{"compound": "NiTi", "space_group": "No. 157", "system": "-2% uniaxial strain along [0001]", "method": "r²SCAN", "computed E_gap [eV]": 0.0, "experimental value": "unstrained NiTi (phase not stated): band gap 0 eV (metallic, no gap)"}
{"compound": "TiWMoCo", "space_group": "No. 44", "system": "-0.5% uniaxial strain along [010]", "method": "HSE", "computed E_gap [eV]": 0.0}
{"compound": "BaLa2Pt", "space_group": "No. 166", "method": "TM", "computed E_gap [eV]": 0.0}
{"compound": "Nb2Ga", "space_group": "I4/mmm", "system": "on the lattice of Nb2Sn", "method": "GGA-PBEsol", "computed E_gap [eV]": 0.0}
{"compound": "MgCrF5", "space_group": "No. 15", "system": "spins parallel", "method": "HSE", "computed E_gap [eV]": 4.8}
{"compound": "LiMoPO", "space_group": "Pmma", "system": "-1.2% biaxial strain in the (100) plane", "method": "r²SCAN", "computed E_gap [eV]": 0.0}
{"compound": "Cd3ZnS2Se2", "space_group": "No. 156", "method": "HSE06@PBE", "computed E_gap [eV]": 1.5}
{"compound": "Sc5CuSe6S2", "space_group": "R3m", "system": "+1% biaxial strain in the (0001) plane", "method": "rVV10", "computed E_gap [eV]": 0.9}